Simulation summary

We ran r²SCAN on monoclinic Li3BiMg2O6 (No. 12) and found that its distance to the next valence band is 0.08 eV.
We ran r²SCAN+rVV10 on monoclinic C12H12AgNO3S (No. 4) and found that its field gradient Vzz (S) is 1.58 ×10²¹ V/m², its field gradient's asymmetry (S) is 0.83, its quadrupole coupling size (S) is 2.66 MHz and its highest NQR line (S) is 1.48 MHz.